Calculated properties

According to GGA-PBE, AlGaBP3 (Pm) has a volume of 17.5 Å³/atom.
At the PBE+D3(BJ) level, a 2D slab of Bi2 S2 Se1 (Pm, No. 6) (1-layer slab) shows an electron effective mass of 0.14 m_e.
According to GGA-PBE, the (11-20) face of Cd2 Te3 Zn1 (P3m1, No. 156) (4.6 Å thick film) has an ionization potential of 5.43 eV.
According to LDA, the (001) surface of rock-salt TiC (Fm-3m) (12.9 Å film) has a density of states within about 0.2 eV of the Fermi level of 0.144 states/eV per atom.
At the RPBE level, the (11-20) face of O3-LiCoO2 (4.2 Å thick film) shows a work function of 4.09 eV. Experimentally, LiCoO2 (R-3m) has a work function of 4.36 eV (p-type).
According to GGA-PBEsol, Cd1 Mg1 S4 Zn2 (P3m1, No. 156) has an electron effective mass of 0.18 m_e.
According to r2SCAN+rVV10, Si_Al in Al2 O4 Pb1 (Ama2, No. 40) (1 of 12 replaced) has a substitution energy of 2.01 eV.
According to MACE-MPA-0 (machine-learned potential), Hf2 Mg2 O10 Ti1 Zr1 (Cm, No. 8) has a transverse speed of sound in a polycrystal of 3.296 km/s and an elastic Debye temperature of 463.9 K.
At the GGA-PBE level, the (0001) face of Mg3 Sn1 (P6_3/mmc, No. 194) (13.0 Å thick film) shows a calculated band gap of 0.00 eV.
According to GGA-PBEsol, Cu1 I1 Te2 (P2_1/c, No. 14) has a shortest distance between two atoms of 2.523 Å.
At the PET-MAD-S 1.6+D3(BJ) (machine-learned potential) level, the (010) face of Al1 Ga5 P6 (Cm, No. 8) (11.5 Å thick film) shows a surface energy of 1.03 J/m2.
At the GGA-PBE level, Ge_Si^{×} (4-fold site) in Ge1 N4 Si2 (Imma, No. 74) (vs. pure elements, 28 atoms/cell) (remark: doubtful: it includes the strain energy of another functional's geometry) shows a formation energy of 2.19 eV.